r2SCAN predicts that CaZnAgSi2 [I-4m2, no. 119] has an atomic volume of 18.4 Å3/atom.

In the lab, MgSe (F-43m) shows a band gap of 4.05 eV (zinc blende, 300 K). r2SCAN+D3(BJ) gives zinc-blende magnesium selenide [F-43m, no. 216] a calculated minimum direct band gap of 3.413 eV.

HSE06 gives WRh2Cu [I4/mmm, no. 139] a calculated VBM–CBM gap of 0.00 eV.

AM05 gives Ta8AlGaGe2 [P422, no. 89] (+1.2% biaxial strain parallel to (001)) an average DOS within approximately ±0.4 eV of the Fermi level of 0.614 states/eV per atom.